We ran PET-OMat-S (machine-learned potential) on CNaO5Pu in P6_3/mmc, hexagonal ((11-20) in-plane biaxial strain of +3.6%) and found that its volume is 14.4 Å³/atom.
We ran r2SCAN on Mo2RhNi5 in Amm2 and found that its volume is 12.0 Å³/atom.